crystal; space group; theory; result
YZr2Au; P4mm; PBEsol; "C13 74.37 GPa; C33 104.0 GPa; C44 57.62 GPa; unscreened plasma energy averaged over polarisation directions 3.446 eV; ab-plane unscreened plasma frequency 3.645 eV; Drude plasma frequency for light polarized along c 3.010 eV"
CuPtTa; P-6m2; HSE06; "C13 99.82 GPa; C33 510.8 GPa; C44 44.69 GPa; Poisson's ratio ν_H in the Hill approximation 0.346; polycrystalline longitudinal elastic wave velocity v_l 4.558 km/s; shear sound speed (polycrystalline) 2.209 km/s"
Ta2Ti; I4/mmm; PBEsol; "C13 147.2 GPa; C33 217.2 GPa; C44 41.41 GPa; Poisson's ratio ν_H in the Hill approximation 0.385; polycrystalline longitudinal elastic wave velocity v_l 4.114 km/s; shear sound speed (polycrystalline) 1.782 km/s"
CdPb₃Se₂Te₂; R3m; PBEsol; "C13 41.47 GPa; C33 71.30 GPa; C44 27.00 GPa; Poisson's ratio ν_H in the Hill approximation 0.325; polycrystalline longitudinal elastic wave velocity v_l 3.123 km/s; shear sound speed (polycrystalline) 1.591 km/s"
GaLi₂LuS₄; I-4; PBEsol; "C13 36.82 GPa; C33 55.62 GPa; C44 17.32 GPa; Poisson's ratio ν_H in the Hill approximation 0.358; polycrystalline longitudinal elastic wave velocity v_l 3.935 km/s; shear sound speed (polycrystalline) 1.850 km/s"
CuLa₂LiO₂Se₂; P-4m2; PBEsol+D3(BJ); "C13 60.65 GPa; C33 100.8 GPa; C44 57.25 GPa; Poisson's ratio ν_H in the Hill approximation 0.252; polycrystalline longitudinal elastic wave velocity v_l 4.899 km/s; shear sound speed (polycrystalline) 2.821 km/s"
GaNi₂La; R-3m; PBEsol; "C13 58.25 GPa; C33 128.2 GPa; C44 21.66 GPa; Poisson's ratio ν_H in the Hill approximation 0.334; polycrystalline longitudinal elastic wave velocity v_l 4.266 km/s; shear sound speed (polycrystalline) 2.130 km/s"
SnCo₃Fe₂; P-3m1; HSE06; "C13 86.79 GPa; C33 298.5 GPa; C44 88.70 GPa; largest local spin magnetic moment μ_spin 3.361 μ_B; Poisson's ratio ν_H in the Hill approximation 0.252; polycrystalline longitudinal elastic wave velocity v_l 5.772 km/s"